{"compound": "Ag2B2SSe3", "space_group": "P1, triclinic", "system": "P1 ordered phase, 42% dissimilar pairs", "method": "DFT-HSE06", "total energy with respect to the C2 configuration with 50% unlike-atom pairs [meV atom⁻¹]": 1.973}